First-principles data

hybrid DFT (HSE06) predicts that interstitial hydrogen impurity at the interface between SiO₂ and 4H-SiC(0001) (sheet concentration of 1.74×10¹⁴ atoms/cm²) (remark: an idealized interface; this method failed its lab check) has a segregation energy (from the interior of 4H-SiC) of -1.00 eV. hybrid DFT (HSE06) gives interfacial Ru_Ni in NiGe(001)/Ge(001) (sheet concentration of 1.03×10¹⁴ atoms/cm²) (remark: the contact is strongly strained; an idealized interface; the same calculation in r2SCAN failed its lab check) a segregation energy (from the interior of NiGe) of -0.36 eV.